With CCSD(T)//ωB97X-D3(BJ), we obtain for the gas-phase dissociation n-Si4H10 → SiH3SiH2SiH2SiH2 + H (parent molecule: tetrasilane) (remark: not checked against measurements) a dissociation energy at 0 K of 3.76 eV.
With r2SCAN+rVV10, we obtain for B3-type GaN with Sc at 41.7% cation-site occupancy (fully relaxed Ga28Sc20N48 supercell, one special quasi-random structure) a mean Bader charge on Ga atoms of 1.61 e, a mean Bader charge on Sc atoms of 1.88 e and a mean Bader charge on N atoms of -1.72 e.
Calculations on Al(CH3)3* → Al(CH3)2* + CH3* on Cu(111) with harmonic transition-state theory on r2SCAN+rVV10//rev-vdW-DF2 (remark: the same calculation in rev-vdW-DF2 missed its lab check on barriers; only an estimate, as no saddle converged) yield a log10 of the forward rate coefficient in s⁻¹ at 200 °C of 10.8, a log10 of the forward rate coefficient in s⁻¹ at 300 °C of 11.2, a log10 of the forward rate coefficient in s⁻¹ at 400 °C of 11.5, a log10(k_rev/s⁻¹) at 300 °C, per site at unit coverages of 10.7 and a log10 of the reaction probability per gas-surface collision at 300 °C of 0.0.
Calculations on P dopant at the coincident-lattice interphase boundary between Ru(0001) and body-centred cubic Ta(110) (energetically preferred site, coverage of one solute per 0.76 nm², surface cells matched 6:5, misorientation 19.5°, Ta in-plane strains 0.2% and -1.8%) with r2SCAN (remark: an idealized interface, with no sites tried inside the Ta) yield a solute-to-nearest-Ru distance for the P solute of 2.37 Å, a solute-to-nearest-Ta distance for the P solute of 2.49 Å, a Bader charge of the P solute of -0.49 e and an atomic volume of the P solute (Voronoi) of 13.2 Å^3.
With scalar-relativistic PBE0, we obtain for the O–Te pair (neutral atoms, isolated) (lowest-energy state found, with respect to the isolated atoms) (remark: not checked against measurements) a pair potential V(r) at r = 0.2 Å of 7698.3 eV, a pair potential V(r) at r = 0.25 Å of 4746.0 eV, a pair potential V(r) at r = 0.3 Å of 3121.8 eV, a pair potential V(r) at r = 0.35 Å of 2173.8 eV, a pair potential V(r) at r = 0.4 Å of 1570.0 eV and a pair potential V(r) at r = 0.45 Å of 1148.0 eV.
Calculations on the reaction C5H14NSi* + H2O → SiMe3(NMe2) + OH* at a full inhibitor layer of (dimethylamino)trimethylsilane (bound by SiMe3(NMe2) → SiC5H14N* + ½ H2; 1.8 per nm²) on clean (111) facet of Pt (1.67 nm² supercell, gas pressure 10 Pa) with transition-state theory on r2SCAN+rVV10 (remark: this method missed its lab check on layers' densities and losses; the loss may only thin the layer) yield a log10(net TOF / s⁻¹) at 150 °C, without competing reactions of -11.7, a log10(net TOF / s⁻¹) at 250 °C, without competing reactions of -8.8, a log10(net TOF / s⁻¹) at 350 °C, without competing reactions of -7.2 and a log10(net TOF / s⁻¹) at 450 °C, without competing reactions of -6.1.
Calculations on an O atom (bonded to 2 In and 1 Zn at 1.99 to 2.18 Å) in a-InZnO (In:Zn = 1:2) (no defects, quench #1) with r2SCAN (remark: such values missed their lab check; a learned potential made the glass) yield an oxygen-17 quadrupolar coupling C_Q of 3.81 MHz and a quadrupole asymmetry parameter η of 0.08.
Calculations on the F_O defect in a-In-Ga-Zn-O with a cation ratio of In:Ga:Zn = 2:1:3 (O site, original bond lengths 1.87 Å (Ga) and 1.97, 2.02, 2.20 Å (Zn), Fermi energy at the CBM, relative to ½F2 and ½O2) with HISS (remark: a learned potential made the glass; not checked against measurements; one site in one model; includes a lasting rearrangement of the glass) yield an E_form, charge state -1 of 0.00 eV.
Calculations on the gas-phase reaction Mo(NtBu)2(NMe2)2 + H2 → Mo(NtBu)2H(NMe2) + HNMe2 with PBE0-D3(BJ) (remark: not checked against measurements) yield a one-step barrier height in enthalpy at 298 K with respect to the free reactants of 110.2 kJ/mol and an entropic term ΔS‡ of the one-step barrier at 298 K and 1 bar, measured from separated reactants of -127 J/(mol K).
Calculations on Ru(10-11): cyclo[C(CHC)CHCHCHCHCH]* → cyclo[C(CHC)CHCCHCHCH]* + H* with r2SCAN+rVV10//rev-vdW-DF2 (remark: the same calculation in rev-vdW-DF2 missed its lab check) yield an E_TS − E_IS, with the adsorbed reactant as initial state of 0.85 eV.
With r2SCAN+rVV10, we obtain for a slab model of the tetragonal ZrO2 (100) surface (P42/nmc, free-standing, 8 cation layers) (top and bottom surfaces each with 1 NH3 added per 37 Å², Miller indices of the 3.6 × 3.6 × 5.2 Å cell) (remark: not checked against measurements; it may have no barrier to the lower form; sensitive to the arrangement of H; only metastable) an interplanar spacing of cation planes 7 and 8, indexed from the surface with the higher vacuum energy level of 1.458 Å.
Calculations on the reaction Hf-O + H2O → Hf-OH + H-O of one molecule with one Hf-O bond in a-HfSiO4 (minimum encountered when sampling such bonds) with PBE0-D3(BJ) on r2SCAN+rVV10 geometries (remark: the same calculation in r2SCAN+rVV10 missed its lab check on reaction energies; a learned potential made the glass; the search is unsure in glasses with a metal; the attacked bond doesn't fully break) yield a reaction energy ΔE referenced to the isolated molecule and the bare glass, negative if favorable of -1.63 eV.
Calculations on polar orthorhombic (Pca21) Hf0.5Zr0.5O2 with Co on 3.12% of the cation sites and compensating vacancies on 1.56% of the O sites (stress-free, one quasi-random Zr16Hf15CoO63 cell, uniform polarization reversal with the polar and spacer layers swapping roles) with r2SCAN (remark: the same calculation in r2SCAN+rVV10 missed its lab check; real films switch at far lower fields) yield a theoretical intrinsic coercivity from the steepest slope of the polarization-reversal path, forward of 11.8 MV/cm and a backward intrinsic coercive field (maximum-slope estimate from the switching path) of 10.3 MV/cm.
With transition-state theory on r2SCAN+rVV10, we obtain for a single Cu adatom on a single pseudomorphic layer of Nb on Ta(110) (remark: not checked against measurements; the added element's arrangement is assumed) a hopping rate per path in the easiest direction at 25 °C of 3.2e+07 s⁻¹, a hopping rate per path in the easiest direction at 100 °C of 2.6e+08 s⁻¹, a hopping rate per path in the easiest direction at 250 °C of 2.9e+09 s⁻¹ and a hopping rate per path in the easiest direction at 400 °C of 1.1e+10 s⁻¹.
With rev-vdW-DF2, we obtain for SiF2N(CH3)2 adsorbed on Ni/Si-terminated NiSi(111) (remark: this method missed its lab check) a formation energy referenced to gas-phase CH4, NH3, SiH4, HF and H2 of -2.78 eV.
With ωB97X-D3(BJ), we obtain for gaseous Si2H5(NiPr2)⁺ (doublet, cation of: (diisopropylamino)disilane) a r_max(Si–H) of 1.482 Å and a d(Si–Si) of 2.347 Å.
With PBEsol ΔSCF on HSE06 geometries, we obtain for an O atom (bonded to 1 H at 0.97 Å, 1 Zr at 2.13 Å and 1 Hf at 2.18 Å; bonded to the added H; 1.1 Å into the orthorhombic Hf0.5Zr0.5O2 from the interface) at interstitial H (charge +1; 0.4 Å into the orthorhombic Hf0.5Zr0.5O2 from the interface) in a stack of interface model of orthorhombic Hf0.5Zr0.5O2(100) on a-SiO2 (remark: atoms' shifts narrowly missed their lab check; one small model of the interface; the alloy is an ordered stand-in) an O 1s core-level shift relative to the same atom in the defect-free structure of 2.14 eV, an O 1s binding-energy shift excluding final-state screening, vs. the same atom with no defect of 1.28 eV and an O 1s chemical shift due to final-state effects, relative to the same atom in the defect-free system of 0.86 eV.
Calculations on H2S on clean Si(100)-p(2×2) with buckled dimers (coverage 0.85 per nm², reacted: split into SH (on Si) and H (on Si), 1 S-H bond opened) with RPBE-D3//r2SCAN+rVV10 (remark: the same calculation in r2SCAN+rVV10 missed its lab check; other products may be lower) yield a reactive adsorption energy from the gas (negative if exothermic) of -2.05 eV.
With transition-state theory on rev-vdW-DF2//r2SCAN+rVV10, we obtain for the reaction Ru(PhEt)(Et-chd) → Ru(PhEt)* + Et-chd* (Ru(PhEt)(Et-chd) = (1-ethyl-1,4-cyclohexadiene)(ethylbenzene)ruthenium) at a full inhibitor layer of aniline (bound by aniline → C6H6N* + ½ H2; 4.5 per nm²), less one molecule per cell, on bare TiN(100) (1.78 nm² cell, gas at 10 Pa) (remark: not checked against measurements; a higher saddle may lie on the way; from a constrained structure, not a true saddle; its electronic state is in doubt; with estimated vibrations) a log10[k(250 °C)/s⁻¹] for the adsorbed precursor state reacting of -11.8.
With RPBE//rev-vdW-DF2, we obtain for the reaction 3 AlH(CH3)2(g) + CoCl2(g) → CoAl(s) + 2 AlH(CH3)Cl(g) + 1/2 H2(g) + 4 CH3(g) (remark: this method missed its lab check, putting depositions too far uphill) a reaction energy from total electronic energies of 2.01 eV, a Gibbs free energy change at 200 °C for gaseous reactants and products each at 1 bar of 0.45 eV, a Gibbs free energy change at 300 °C for gaseous reactants and products each at 1 bar of 0.19 eV and a Gibbs free energy change at 400 °C for gaseous reactants and products each at 1 bar of -0.08 eV.
With r2SCAN on r2SCAN+rVV10 geometries, we obtain for a surface Mo atom (bonded to 2 O and 10 Mo, and to Cl of the adsorbate; 1.1 Å below the adsorbate-free surface's top heavy atom) beside reacted SiHCl3 (split into Cl2HSi (on O) and Cl (on Mo)) on Mo(110)-(2×1)-O (θ = 1/2, 3-fold hollow sites) (0.89 nm⁻² coverage) (remark: other products may be lower) a Bader effective charge of molybdenum in the ground state of 0.61 e and a final-state Bader charge of Mo, including the core-hole charge of 0.17 e.
Calculations on an Al atom (in AlCl2; bonded to 2 Cl, and to 2 N and Al of the surface) of reacted AlCl3 (split into AlCl2 (on Al and N) and Cl (on Al)) on bare AlN (10-10) substrate (1.08 nm⁻² coverage) with HSE06 ΔSCF on r2SCAN+rVV10 geometries (remark: its lab check passed, but had no case like this; other products may be lower) yield an Al 2p3/2 BE shift from the substrate signal of 2.40 eV.
Calculations on gaseous In(EtCp)Me2 (name: (ethylcyclopentadienyl)dimethylindium) with ωB97M-V//ωB97X-D3(BJ) (remark: not checked against measurements) yield a first vertical ionization energy of 7.72 eV, an ionization energy (adiabatic, cation rearranged) of 7.12 eV, an adiabatic electron affinity (rearranged anion) of 0.51 eV and a vertical electron detachment energy of the rearranged anion of 1.50 eV.
With CCSD(T) with measured sublimation enthalpies and rev-vdW-DF2's formation energy of the solid, we obtain for the reaction Ta(CH3)3Cl2(g) + Si2Cl6(g) + 11/2 H2(g) → TaSi2(s) + 3 CH4(g) + 8 HCl(g) a change in enthalpy on reaction, ΔH, at 298 K of 1.64 eV.